DFT results

According to r2SCAN, Rb2MgCaF6 (Fm-3m) has an incompressibility of 67 GPa. At the PBEsol level, BaCr₂O₅ (#59) shows an enthalpy of formation of -2.19 eV per atom. At the PBEsol level, Fe5Si (Cmmm) shows a mean atomic volume of 10.6 Å³/atom. According to Stillinger-Weber (force field), Cd2STe (Pmc21) has a mean atomic volume of 29.1 Å³/atom. At the rev-vdW-DF2 level, WMo₂S₄Se₂ (#187) shows a mean atomic volume of 19.3 Å³/atom. At the vdW-DF-cx level, Cu2CoPbSe4 (I-42m) shows a D(E) averaged from about 0.2 eV below to about 0.2 eV above E_F of 0.553 states/eV per atom, a near-E_F spin polarization of -9.31 % and a max. atomic spin moment m_s of 1.847 μ_B. According to r2SCAN, MgMn₂SiO₆ (#146) (remark: not the ground state) has an average electron effective mass of 1.93 m₀. At the HSE06+D3 level, ZrSnPtS₆ (#156) (+1% equibiaxial strain in (0001)) shows a mean atomic volume of 21.9 Å³/atom. According to r2SCAN, Kr (#194) ([1-100] axis strained uniaxially by +2%) (remark: doubtful) has a hole effective mass m_h* harmonically averaged over directions of 3.188 m₀. According to r2SCAN, NbW₆Al (#123) has a mean atomic volume of 16.0 Å³/atom. At the r2SCAN level, ordered SnPbSe₀.₂₅S₀.₂₅Te₁.₅ (#2) shows a theoretical density of 7.112 g cm⁻³, a mean nearest-neighbor separation of 3.088 Å, a length of lattice vector a of 7.764 Å, a cell parameter along the b axis of 8.951 Å, a length of lattice vector c of 8.952 Å and an average Pb-site bond length (6 nearest neighbors) of 3.211 Å. At the PET-OMAD-S (machine-learned potential) level, In₂BPAs₂ (#6) shows a Voigt–Reuss–Hill shear modulus of 27.55 GPa, a Hill-averaged Young's modulus of 71.62 GPa, a ν_H of 0.300, a v_L (polycrystal) of 4.251 km/s, a transverse sound velocity v_t of the polycrystalline aggregate of 2.274 km/s and a Debye temperature from elastic wave velocities of 270.3 K. At the r2SCAN+rVV10 level, ordered FeIr₂Ga₀.₅Al₀.₅ (#123) shows an incompressibility of 257 GPa. According to PBEsol, La2PtPd (Pmc21) has a D(E) averaged from about 0.2 eV below to about 0.2 eV above E_F of 0.658 states/eV per atom. According to PBEsol, Cs₂KMoBr₆ (#225) has a ν_H of 0.332, a v_L (polycrystal) of 2.508 km/s, a transverse sound velocity v_t of the polycrystalline aggregate of 1.259 km/s and a Debye temperature from elastic wave velocities of 127.6 K. According to r2SCAN, VAu6Ni (P4/mmm) has a length of lattice vector a of 4.035 Å, a length of lattice vector c of 8.094 Å, a theoretical density of 16.27 g cm⁻³ and a mean nearest-neighbor separation of 2.833 Å.